Simulation summary

Within r2SCAN-D4//ωB97X-D3(BJ), the reactant complex of the gas-phase protolysis Mo(N(CH3)2)4 + CH3CH(CH3)OH → Mo(CH3CH(CH3)O)(N(CH3)2)3 + HN(CH3)2 (multiplicity = 1) (remark: not checked against measurements) is found to have an enthalpy relative to the separated reactants at 298 K of -27.7 kJ/mol.

Within G0W0@ωB97X-D3(BJ)//ωB97X-D3(BJ), gaseous BCl2(NCO) (name: dichloro(isocyanato)borane) (remark: not checked against measurements) is found to have a binding energy of occupied level 11, counted from the highest, with levels of like energy grouped of 21.1 eV, a binding energy of occupied level 12, counted from the highest, with levels of like energy grouped of 25.8 eV, a binding energy of occupied level 13, counted from the highest, with levels of like energy grouped of 26.7 eV, a binding energy of occupied level 14, counted from the highest, with levels of like energy grouped of 30.1 eV and a binding energy of occupied level 15, counted from the highest, with levels of like energy grouped of 35.1 eV.

Within rev-vdW-DF2//r2SCAN+rVV10, the reaction O-Zr(C5H5)(NMe2)2* + H2O → O-Zr(C5H5)(NMe2)(OH)* + HNMe2 (co-reactant's ligand exchange; following O-H* + ZrCp(NMe2)3 → O-Zr(C5H5)(NMe2)2* + HNMe2; the grafted Zr is bonded to one O of the surface; one surface proton has also moved) on OH-terminated amorphous Ta$_{2}$O$_{5}$ (4.7 OH/nm²) (slab model with a 1.27 nm² lateral cell) (remark: not checked against measurements; one patch of a glass that a learned potential made; other bonds change too; the starting surface has a lower form) is found to have a reaction energy from separated reactants to separated products of -1.45 eV, a pre-desorption reaction energy, from separated reactants to adsorbed products of -2.07 eV and an E$_{des}$ (product) of 0.62 eV.

A F–Ba defect pair (F$_\text{O}$–Ba$_\text{Hf}$) in monoclinic HfO$_{2}$ [P2$_{1}$/c] (on O bonded to 3 Hf at 2.08 Å on average, magnetization 0 μB per cell at charge +1 and 1 μB per cell at charge 0) was studied in DD-r2SCAN (remark: one charge is never the lowest (negative U); the host also self-traps holes; from an extrapolated curve; such barriers missed their lab check, and real ones can be far lower), where its classical barrier for hole capture at charge state 0 (configuration-coordinate diagram) equals 0.11 eV and its Marcus barrier height for hole trapping at the defect with charge 0 equals 0.20 eV.

Within optB86b-vdW, a SnSSe (Se-Sn-S from the bottom) on ZrSe$_{2}$ bilayer sliding from AbC AcB to AbC BaC stacking (stacking listed bottom to top, anions in uppercase, layers strained to a common in-plane lattice constant) (remark: not checked against measurements; sensitive to the choice of valence shells) is found to have an interlayer adhesion energy in AbC AcB stacking of 21.98 meV/Å^2, an energy barrier to interlayer sliding away from AbC AcB stacking of 25.28 meV per unit cell, an areal sliding energy barrier out of AbC AcB stacking of 2.068 meV/Å^2, an energy barrier to interlayer sliding away from AbC BaC stacking of 6.38 meV per unit cell and an interlayer shear strength τ$_{s}$ out of AbC AcB stacking of 416 MPa.

Within r2SCAN+rVV10, As substitutional at the Se site of freestanding single-layer 1T-HfSe$_{2}$ (remark: a shallow level, mostly set by the cell's size; depends on the cell's size; one charge is never the lowest in HSE06 (negative U); such values missed their lab check) is found to have an acceptor level (0/−) above E$_{v}$ of 0.22 eV, an acceptor level (0/−) below E$_{c}$ of 0.73 eV and an ε(0/-1) − E$_{vac}$ of -5.67 eV.

An F atom (in C4F5; bonded to C; F-C 1.40 Å) of reacted hexafluorobutadiene (split into C4F5 (on Ni and Si) and F (on Si)) on clean (010)-oriented NiSi surface (Pnma convention, b shorter than a and c) (at a coverage of 0.89/nm²) was studied in PBEsol ΔSCF on r2SCAN+rVV10 geometries (remark: not checked against measurements; the thin slab distorts; the surface is metastable, as it has a lower form; other products may be lower), where its E$_{B}$(F 1s) plus adsorbate-free surface work function, minus E$_{B}$ of F bonded to C in gaseous C$_{4}$F$_{6}$ (F–C 1.35 Å) equals -3.90 eV.

A N dopant on a S site in zinc blende ZnS (spin state with total moment 0 μB for defect charge +1 and 1 μB for defect charge 0) was studied in r²SCAN (remark: it has rearranged away from the named sites; the carrier changes its orbital on the way; one vibration describes it poorly; one charge would lose its carrier to a band; such barriers missed their lab check, and real ones can be far lower), where its classical barrier for hole capture at charge state 0 (configuration-coordinate diagram) equals 1.21 eV.

Within HSE06, an added Br atom (bonded to 1 Si at 2.22 Å; 0.8 Å into the amorphous SiO2 from the interface) at a Si dangling bond (backed by three Si, a model of the Pb1 centre) with added Br (charge 0; at the interface) in a stack of SiO$_{2}$/Si(001) (remark: one small model of the interface) is found to have an IAO partial charge on Br in the ground state of -0.18 e.

Within G₀W₀@r2SCAN + r2SCAN relaxation energies, interstitial Ni in cubic Y$_{2}$O$_{3}$ (remark: a lower state may be missing; less sure for a partly filled d or f shell; an unsure finite-size correction; the carriers may be the host's own; a charge may not be stable; the host's gap may be too narrow; not converged with the cell's size; not checked against measurements) is found to have a transition level (4+/3+) above E$_{v}$ of 0.49 eV.

the gas-phase dissociation MnCp(CO)(N2)⁺ → MnCp(CO)⁺ + N2 was studied in ωB97M-V//ωB97X-D3(BJ) (remark: not checked against measurements; a ground state's spin is unsure), where its dissociation energy at 0 K equals 0.21 eV.

Within HSE06, an Ir dopant on an Al site in Al$_{5}$Y$_{3}$O$_{12}$ garnet (site 16a, first coordination shell 6 × O, average site–O distance 1.92 Å) (remark: spin-orbit coupling matters here, and is left out; less sure for a partly filled d or f shell; a charge may not be stable; the carriers may be the host's own; the host's gap may be too narrow) is found to have an acceptor level (0/−) above E$_{v}$ of 5.82 eV, an acceptor level (0/−) below E$_{c}$ of 0.46 eV, a double acceptor level (−/2−) above E$_{v}$ of 5.85 eV and a double acceptor level (−/2−) below E$_{c}$ of 0.44 eV.

The reaction O-H* + Ti(C5Me5)(OMe)3 → O-Ti(OMe)3* + C5Me5H (first ligand exchange) on α-cristobalite SiO2(101) with 4.9 single silanols per nm² (1.63 nm² cell) was studied in r2SCAN+rVV10 (remark: this method missed its lab check on barriers), where its activation energy from the adsorbed state equals 1.19 eV, its energy of the transition state with respect to the infinitely separated reactants equals -0.15 eV and its E$_{a}$,rev (from adsorbed products) equals 0.69 eV.

HCl* dissociation to Cl* + H* on Si-terminated Mo$_{3}$Si(110) at a preadsorbed N density of 11.8 nm⁻² (slab area 1.35 × 10⁻¹⁴ cm² per cell) was studied in harmonic transition-state theory on r2SCAN+rVV10//rev-vdW-DF2 (remark: the same calculation in rev-vdW-DF2 missed its lab check on clean surfaces' barriers; the surface itself rearranges; the layer rearranges into a lower form than its reference; an adsorbed state may be short-lived; the layer has a lower arrangement that the search missed; counts from the reactant's rearranged layer; the top may be too high, as its layer is in a higher form than the reactant's; may include a further rebuilding of the surface; the barrier may be far too high, as the top wasn't joined to the reactant; no saddle, as the path falls straight to the products), where its log10 of the rate constant of the forward reaction in s⁻¹ at 200 °C equals 9.0, its log10 of the rate constant of the forward reaction in s⁻¹ at 300 °C equals 9.6 and its log10 of the rate constant of the forward reaction in s⁻¹ at 400 °C equals 10.0.

Interstitial Ni in MgZn$_{3}$Se$_{4}$ (magnesium zinc selenide) [P$\bar{4}$3m] (ordered phase of the alloy) was studied in DD-RSH-CAM (remark: a lower state may be missing; this method missed its lab check on levels), where its ZPL energy for electron capture by the +2 charge state equals 1.81 eV, its reorganization energy for electron capture by the q = +2 defect equals 0.39 eV, its peak emission energy E$_{em}$ for electron capture at charge +2 (if radiative) equals 1.42 eV and its emission FWHM at 300 K for electron capture in charge state +2 equals 0.35 eV.

the gas-phase dissociation Co(SiH3)(CO)3⁺ (rearranged) → Co(SiH3)(CO)2⁺ (rearranged) + CO was studied in ωB97M-V//ωB97X-D3(BJ) (remark: not checked against measurements; unsure, as CCSD(T) disagrees; the double hybrid and the other functionals disagree), where its dissociation energy at 0 K equals 1.03 eV.

Si on Zn's site with added H near the interface of amorphous Al2O3 on ZnO(11-20) (ZnO side of interface 1, d = 2.4 Å) was studied in HISS (remark: one site in one model; not checked against measurements), where its energy cost of removing the bound H as a free atom with the Fermi energy at the valence band edge E$_{v}$ of ZnO equals 4.52 eV, its H binding energy E$_{b}$ (free-atom reference, positive if bound, E$_{F}$ at ZnO midgap) equals 2.80 eV and its energy gain on capture of a neutral H atom from vacuum (Fermi level at the ZnO conduction-band minimum, positive if exothermic) equals 1.08 eV.

[Sn(C$_{2}$H$_{3}$O$_{2}$)(OH)$_{4}$(H$_{2}$O)]⁻(aq) (octahedral, singlet, ligand bound by 1 carboxyl O; ligand, in any protonation state: acetate) was studied in B3LYP-D4/C-PCM with no outer waters, where its O–H bond length for the most positively charged H equals 0.972 Å, its ZPVE equals 332.8 kJ/mol and its CN(Sn) equals 6.

Within r²SCAN, indium impurity at the (11$\bar{2}$4)[1$\bar{1}$00] symmetric tilt boundary in hexagonal close-packed ruthenium (most stable solute configuration, Γ = 1/0.65 atoms/nm²) is found to have a shortest In-Ru distance from the solute of 2.80 Å, a Bader charge of the In solute of 0.55 e and a V$_{Vor}$(In solute) of 16.7 Å3.

A Nb dopant on a Zr site in ZrSi$_{2}$ (zirconium silicide) [Cmcm] (rich limits from the elemental reference phases or the onset of spontaneous vacancy formation, neglecting secondary compound phases) was studied in RPBE on r2SCAN geometries (remark: not checked against measurements), where its Nb impurity formation energy in the Zr-rich limit, referenced to bulk Nb equals 0.70 eV and its Nb impurity formation energy in the Si-rich limit, referenced to bulk Nb equals -0.96 eV.

Within HSE06 ΔSCF, an O atom (bonded to 3 Hf at 1.99 to 2.24 Å; 3.6 Å from the defect's centre; 3.1 Å into the amorphous HfO2 from the interface) at interstitial O (charge +2; 5.4 Å into the amorphous HfO2 from the interface) in a stack of bilayer of a-HfO$_{2}$ on top of a-SiO$_{2}$ (remark: atoms' shifts narrowly missed their lab check; one small model of the interface; includes a wider rearrangement of the stack) is found to have a ΔBE (O 1s, same atom, with defect minus without) of 0.18 eV.

Within r2SCAN+rVV10, (benzene)(1,3-cyclohexadiene)ruthenium adsorbed on bare Mo(110) (associative (non-dissociative) adsorption at 0.89 nm⁻²) (remark: this method missed its lab check; partly dissociated, with a bond stretched by over 18%) is found to have an adsorption energy E$_{ads}$ (negative = exothermic) of -4.57 eV.

Within r²SCAN, an O atom (neighbours Zn at 1.99 Å (which has 4 O), Zn at 2.00 Å (4 O), In at 2.33 Å (6 O), In at 2.42 Å (6 O), In at 2.58 Å (6 O); 2.69 Å from the defect) at an O vacancy holding one H (charge -1; as H on metal; the missing O was bonded to 1 In and 3 Zn; nearest metals Zn at 2.0 Å, Zn at 2.2 Å, In at 2.2 Å, Zn at 2.4 Å and Zn at 3.2 Å) in amorphous mixed oxide of indium, gallium and zinc in the atomic proportions 2:1:3 (remark: not checked against measurements; a learned potential made the glass; it may ionize in a larger cell; metals trap two of the electrons, and in HSE06 such forms are almost never as stable as charge +1; without the cell's charged background, about 0.2 eV higher per unit of positive charge; with the core hole its sign may differ) is found to have an O 1s BE shift (initial state only) vs. mean O BE of the defect-free film of -0.06 eV and an initial-state O 1s core-level binding energy shift relative to the same atom in the defect-free structure of 0.34 eV.

the reaction HCOOH* → HCOO* + H* on Ir(211) precovered with 1.6 acac per nm² (1.82 nm² cell, acac: acetylacetonate) was studied in harmonic transition-state theory on r2SCAN+rVV10//rev-vdW-DF2 (remark: the same calculation in rev-vdW-DF2 missed its lab check on clean surfaces' barriers; the layer has a lower arrangement that the search missed; counts from the reactant's rearranged layer; the top may be too high, as its layer is in a higher form than the reactant's; the search may have missed a lower arrangement of the layer; any barrier to entering the layer is left out), where its log10 of the reactive sticking probability at 300 °C, assuming no blocking by the layer equals 0.0.